Calculated properties

[r2SCAN+D3(BJ)] monoclinic Mo2 Se6 Ta1 in Cm, (001)-plane biaxial strain: -2.4%, cell clamped out of plane: N(E) within ~0.2 eV of EF = 0.404 states/eV per atom, strain energy = 18.11 meV/atom, direction-averaged in-plane stress σip (positive for tension) = -5.903 GPa
[r2SCAN+rVV10] monoclinic ordered Sn0.5Ge0.5Se0.5Te0.5 in Pm, -1.5% equibiaxial strain in (001): strain energy = 3.341 meV/atom, direction-averaged in-plane stress σip (positive for tension) = -1.218 GPa
[DFT-HSE06] orthorhombic Ag1 Al2 Cu2 Ir1 in Fmm2: enthalpy of formation = 0.0 eV/atom
[BEEF-vdW] tetragonal Co1 Pd1 Zn6 in P4/mmm, at p = 10 GPa: volume = 13 Å³/atom
[DFT-HSE06] Pb2Mg2SSe3 in P4mm: a-axis length = 4.147 Å, c-axis lattice parameter = 11.50 Å, calculated density = 6.144 g/cc, mean nearest-neighbour (NN) spacing = 2.675 Å, shortest S–X distance (X in the first shell) = 2.519 Å, longest S–X distance (X = first-shell neighbor) = 2.519 Å
[DFT-PBEsol] monoclinic ordered MgCu2Si0.5Ge0.5S3Se in Cm, at p = 20 GPa: volume = 15 Å³/atom
[SevenNet-0 (machine-learned potential)] tetragonal ordered CsSrAs0.5Sb0.5 in P4mm (remark: doubtful: it relaxed to a cell whose proportions differ from the given one's by over 8%): lowest Γ-point phonon frequency excluding acoustic modes (imaginary reported as negative) = 41.57 cm⁻¹
[DFT-PBEsol] hexagonal Al1 Ru3 Sb1 Y1 in P-6m2: near-EF spin polarization = -1.95 %, largest atomic spin magnetic moment = 0.114 μB
[DFT-HSE06] ramsdellite TiO2 in Pnma, uniaxial strain ε = +3% along [010]: calculated direct gap Eg,dir = 4.151 eV, hole conductivity effective mass (directional harmonic mean) = 1.509 m₀, strain energy = 10.79 meV/atom, uniaxial tensile stress (negative in compression) = 9.933 GPa; vs measured: unstrained TiO2 (anatase, I41/amd): smallest direct gap 3.5 eV, hole mass 0.8 m_e
[DFT-HSE06] FeOF in P41212 (remark: not the ground state): largest atomic spin magnetic moment = 4.149 μB; vs measured: FeOF (P42/mnm): ordered moment 4.8 μB (for Fe, 4.2 K)
[DFT-r2SCAN] monoclinic As1 H1 Rb2 Sn1 in P21/m: enthalpy of formation = -0.4 eV/atom
[HSE12] orthorhombic B1 Br1 H5 N1 in Cmc21: calculated energy gap = 6.9 eV